Computed values

formula & symmetry & system & functional & remark & result \\
\hline
MoF6 adsorbed on bare β-Ga2O3(010) & - & coverage 0.73 per nm², reacted: split into MoF4 (on Ga and O) and 2 × F (on Ga), 2 Mo-F bonds opened & HSE06-D3//r2SCAN+rVV10 & not checked against measurements; the surface is metastable, as it has a lower form; other products may be lower & reactive adsorption energy from the gas (negative if exothermic) -5.07 eV \\
CoCp(CO)2 adsorbed on bare TiN(100) & - & coverage 0.86 per nm², intact & rev-vdW-DF2 & the same calculation in r2SCAN+rVV10 missed its lab check; partly dissociated, with a bond stretched by over 18% & adsorption energy (negative if bound) -1.52 eV \\
lutetium iridium boride (LuIr3B2) & P6/mmm & geometry optimized at the r²SCAN level & PBEsol + Boltzmann transport with a constant mean free path & the same calculation in r2SCAN missed its lab check; the mean Hall coefficient's sign depends on the scattering that is assumed; so anisotropic that a polycrystal's value can lie far from the mean & apparent carrier density from the size of the mean Hall coefficient at 295 K 3.84 ×10²² cm⁻³; Hall mobility at 295 K per nm of mean free path 1.07 cm²/(V s) \\
H_i in a-In-Ga-Zn-O (In:Ga:Zn = 1:1:4) & - & S6 (156-atom structural model) & r2SCAN & a learned potential made the glass; the activation energy is too high, to judge by measurements & long-range migration barrier from the deepest site (charge +1) 1.16 eV \\
amorphous SiO2 with 4.1×10¹⁴ OH/cm² & - & reaction O-H* + O-BCl2* → (O)2BCl* + HCl (later ligand exchange; following O-H* + BCl3 → O-BCl2* + HCl; the grafted B is bonded to one O and one OH of the surface), slab model with a 1.45 nm² lateral cell & r2SCAN+rVV10 & one patch of a glass that a learned potential made & Bader charge of the reacting H atom at the transition state 0.64 e; Bader charge of the reacting O atom at the transition state -1.54 e; Bader charge of the reacting B atom at the transition state 2.30 e; Bader charge of the reacting Cl atom at the transition state -0.68 e \\
In3AlAs4 & P-43m & interstitial W, an ordered alloy & HSE06 & a lower state may be missing; spin-orbit coupling matters here, and is left out; less sure for a partly filled d or f shell; this method missed its lab check & transition level above valence band (+3/+2) 0.44 eV; transition level below conduction band (+3/+2) 0.60 eV; transition level above valence band (+2/+1) 0.72 eV; transition level below conduction band (+2/+1) 0.32 eV \\
Ca2Pt2Cd & Immm & r2SCAN structure, axes a < b < c & PBEsol + Boltzmann transport with a constant mean free path & the same calculation in r2SCAN missed its lab check & apparent carrier density from the size of the mean Hall coefficient at 295 K 5.03 ×10²² cm⁻³; Hall mobility at 295 K per nm of mean free path 0.852 cm²/(V s) \\
gaseous CBrI2 & - & name: bromodiiodomethyl radical & binary-encounter-Bethe (BEB) theory on Hartree-Fock orbitals with an ωB97M-V threshold & not checked against measurements & electron-impact ionization rate coefficient (Maxwellian electrons, kT = 2 eV) 8.3e-16 m³/s; electron-impact ionization rate coefficient (Maxwellian electrons, kT = 3 eV) 5.6e-15 m³/s; electron-impact ionization rate coefficient (Maxwellian electrons, kT = 5 eV) 3.1e-14 m³/s; electron-impact ionization rate coefficient (Maxwellian electrons, kT = 10 eV) 1.4e-13 m³/s \\
Co(CO)3(NO)/monolayer MoS2, freestanding & - & coverage 0.72 × 10¹⁴ cm⁻², molecular state & HSE06-D3//r2SCAN+rVV10 & not checked against measurements & adsorption energy (negative if bound) -0.56 eV \\
α-Al2O3 & R-3c & Fe on Al's site, neutral, 5 unpaired electrons, 1e20 defects/cm³ & HSE06 (partly with r2SCAN force constants) + T-matrix and Boltzmann transport & the same calculation in r2SCAN missed its lab check; leaves out scattering by the defect's spin or reorientation & mean phonon-defect scattering rate (2 THz) 0.14 ns⁻¹; mean phonon-defect scattering rate (3 THz) 0.96 ns⁻¹; mean phonon-defect scattering rate (4 THz) 4.8 ns⁻¹; mean phonon-defect scattering rate (6 THz) 120 ns⁻¹; mean phonon-defect scattering rate (8 THz) 89 ns⁻¹; mean phonon-defect scattering rate (12 THz) 62 ns⁻¹ \\
atomic Mo adsorbed on Mo/Si-terminated tetragonal MoSi2(110) & - & - & r2SCAN+rVV10//rev-vdW-DF2 & the same calculation in rev-vdW-DF2 missed its lab check & formation energy (against Mo(s)) 2.04 eV \\
unsupported 6-cation-layer (100) slab cleaved from ferroelectric o-HfO2 (Pca21) & - & polarization axis c, +1.5% applied biaxial strain, adsorbate-free & r2SCAN+rVV10 & not checked against measurements; it may have no barrier to the lower form; only metastable; the k-mesh can miss a band edge & ionisation energy (mean of both faces) 7.50 eV; electron affinity (mean of both faces) 3.29 eV; calculated band gap (counting any surface states) 4.2 eV \\
α-GaN & - & point defect Ti_{Ga}, charge +1, atom: Ga with 4 N at 1.94 to 1.99 Å, 3.2 Å from the defect & PBEsol ΔSCF on r2SCAN geometries & such values missed their lab check, which had only other elements & core-level Ga 2p binding-energy shift (relative to the perfect crystal) 0.46 eV \\
the gas-phase reaction [InH2(NEt2)]2 → 2 InH2(NEt2) & - & - & PBE0-D3(BJ) & not checked against measurements & dissociation enthalpy at 298 K 196.7 kJ/mol; reaction entropy at 298 K and 1 bar 229 J/(mol K) \\
gas-phase reaction GeH3(OMe) → GeH4 + HCHO & - & - & transition-state theory on r2SCAN-D4//PBE0-D3(BJ) & not checked against measurements; a structure keeps a stray imaginary mode & log10 of the high-pressure rate constant in s⁻¹ (200 °C) -16.7; log10 of the high-pressure rate constant in s⁻¹ (300 °C) -11.5; log10 of the high-pressure rate constant in s⁻¹ (400 °C) -7.9 \\
cleavage of the Mo(OH)–F bond in gas-phase MoF(OH) & - & - & B2GP-PLYP-D3(BJ)//ωB97X-D3(BJ) & not checked against measurements & bond dissociation energy at 0 K 5.43 eV \\